Calculated properties

rock-salt manganese(II) oxide by r²SCAN -> bulk modulus 165 GPa; vs observed: bulk modulus 144 GPa (298 K, isothermal)
CeZnMoO₆ [P2₁2₁2], (001) face, slab: large by the study of adsorption in HSE06 (starting from r2SCAN's structures) -> adsorption energy of OH by HSE06 2.42 eV
Lu₃V₇SbSiO₂₄ [P1] by HSE -> volume 12 Å³/atom
YBCO-124 (Ba2YCu4O8) by r²SCAN -> largest atomic moment 0.47 μB, magnetisation 0.00 T, size of the spin polarisation at Fermi level 0.00 %, lead of parallel spins over the best other order -45 meV per magnetic atom
Ge₅O(AsO₄)₆ [R-3], copper at an interstitial site (Cuᵢ) by r²SCAN (remark: may include the filling of a band) -> binding energy of one added Cu atom -2.34 eV
LaIrO₃ [Pnma] by HSE -> theoretical least direct gap 2.30 eV, theoretical band gap with spin-orbit coupling 2.16 eV
CsScAu₂Sb₂ [P6₃/mmc], (0001) face by r²SCAN -> surface energy 0.3 J/m2
HfTa₂N₂ [R-3m] by r²SCAN -> shear modulus 91 GPa, Young's modulus 247 GPa
ScSiSe [P4/nmm] by r²SCAN -> volume 19 Å³/atom
AgMg2GaSe4 [Pmn21] by HSE -> theoretical band gap 2.6 eV
Zn₃SnO₂F₆ [P2/m] by r²SCAN -> electronic permittivity by r2SCAN 2.82
NiGa₂ [Fm-3m], (111) face by RPBE -> adsorption energy of C by RPBE 3.75 eV, adsorption energy of CH3 by RPBE 0.76 eV, adsorption energy of C less that of CH3 by RPBE 2.99 eV
ordered In₁.₅Ga₁.₅AsSe₃ [P2] by HSE -> theoretical band gap 1.3 eV
FeCo₂B [Pnma] by r²SCAN -> largest atomic moment 2.80 μB, magnetisation 1.71 T, size of the spin polarisation at Fermi level 54 %, lead of parallel spins over the best other order 166 meV per magnetic atom
Ca₅Y₄Ge₁₀ [Cmmm] by r²SCAN -> energy of formation -0.8 eV/atom
Zr₂NiCuInSn [R3m], hydrogen at an interstitial site (Hᵢ) by LDA (remark: may include the filling of a band) -> binding energy of one added H atom 0.01 eV
LiCuO₂ [P2₁/m] by r2SCAN+U+rVV10 -> net moment 0.0 μB/atom
ScZr3Mn2Al6 [P3m1] by r²SCAN -> shear modulus 89 GPa, Young's modulus 208 GPa
V₅O₆ [C2/m], ion: Cu, by: interstitial, directions: 1 by a learned potential (on structures that it relaxed and DFT didn't) -> migration barrier for interstitial Cu along the easiest path, by a learned potential 3.58 eV
W₈Sb₁₆O₄₇S [P1] by r2SCANh -> theoretical band gap with spin-orbit coupling 1.99 eV, energy above competing phases 18 meV/atom
Zr₂Ni₂Sn [P4₂/mnm] by r²SCAN -> density 8.16 g/cm³, energy above competing phases 37 meV/atom, cohesive energy 5.39 eV/atom, states at Fermi level 0.54 per eV per atom
Pb2P2S6 [P21/c], (010) surface by r²SCAN -> surface energy 0.2 J/m2
TlZn₆Be₆AuS₁₄ [R3] by r2SCANh -> net moment 0.0 μB/atom
CdSnF₆ [R-3] by r2SCAN+rVV10 -> bulk modulus 30 GPa
LiPt4CuZnAl [P4/mmm] by RPBE (remark: +0.31 eV on another face) -> adsorption energy of H less that of OH by RPBE -0.45 eV
Sr₂AuO₃ [C2/m], (11-2) face by r2SCAN+rVV10 -> ionization energy 4.4 eV
neodymium oxytungstate (Nd₂WO₆) [I4₁/acd], (116) face by r²SCAN (remark: 4f levels left out) -> ionization energy 6.5 eV
Co₄Al₅Si [P3m1] by r²SCAN (remark: the magnetic order is undecided) -> net moment 0.1 μB/atom
PtTi₁₁O₂₄ [Pmm2] by r2SCAN+U -> volume 12 Å³/atom
copper metasilicate (CuSiO₃) [P2/m] by r2SCAN+U -> energy of formation -2.2 eV/atom
RbHf5N6 [P63/mmc] by r²SCAN -> energy of formation -1.7 eV/atom
Pd4Hg2SbTe2 [P63/mmc], (0001) surface, slab: large by RPBE -> adsorption energy of OOH by RPBE 4.00 eV